r2SCAN+rVV10 predicts that AlBN2 (Cm, monoclinic) ((100) in-plane biaxial strain of +1%) has a strain energy per atom of 3.108 meV/atom and a mean in-plane normal stress in the tension-positive convention of 5.886 GPa. HSE06 predicts that Al2B2P3Sb (R3m, rhombohedral) has a calculated direct band gap of 1.470 eV and a direction-averaged hole mass mh (harmonic mean) of 0.303 m₀. r²SCAN predicts that potassium azide (KN3) (P4/mmm, tetragonal) has a direction-averaged hole mass mh (harmonic mean) of 2.003 m₀. HSE06 gives yttrium oxytelluride (Y2O2Te) (I4/mmm, tetragonal) (at 2.5 gigapascals) an average volume per atom of 18.5 Å³ per atom.